First-principles data

RuIr3 [P4/mmm], (110) surface, 3.8 Å film | DFT-LDA | work function 5.31 eV
CuMg3Rh2 [P4/mmm], (101) surface plane, 11.9-Å-thick slab | optB88-vdW | work function 3.35 eV